DFT results

r2SCAN+rVV10 run on O dangling bond (backed by one Hf) with F in place of the O near the interface of amorphous HfO2 on monolayer MoS2, at a depth of 2.0 Å in amorphous HfO2 from interface 1 (remark: one site in one model; not checked against measurements) finished: passivation reaction energy (negative if exothermic) exchanging atoms with F2 molecules and O2 molecules (Fermi level at mid-gap of monolayer MoS2) = -3.23 eV
HSE06+D3(BJ) run on O dangling bond (backed by one Al and one H) with F in place of the O near the interface of amorphous Al2O3 on monolayer WSe2, at a depth of 1.9 Å in amorphous Al2O3 from interface 2 (remark: one site in one model; includes a wider rearrangement of the stack; not checked against measurements) finished: passivation reaction energy (negative if exothermic) exchanging atoms with F2 molecules and O2 molecules (Fermi level at mid-gap of monolayer WSe2) = -1.64 eV